MnScInSe3 (#63) by r²SCAN+rVV10 → net spin moment 0.0 Bohr magnetons per atom